DFT results

compound; space group; system; functional; result
barium titanium lead oxide (Ba2TiPbO6); P4/mmm; -; GGA-PBEsol; "arithmetic mean of the Voigt and Reuss shear moduli 85.97 GPa; VRH Young's modulus 214.9 GPa; second-order elastic constant C11 267.0 GPa; second-order elastic constant C12 83.80 GPa; second-order elastic constant C13 80.81 GPa"
WTiV2O8; P2/m; +1.5% uniaxial strain along [001]; GGA-PBE; "near-Fermi-level density of states (DOS, window half-width ≈ 0.4 eV) 0.461 states/eV per atom; spin polarization around the Fermi energy 78.18 %; maximum spin magnetic moment on a single atom 1.393 Bohr magnetons; E_strained − E_unstrained 1.085 meV per atom; uniaxial tensile stress (negative in compression) 2.393 GPa"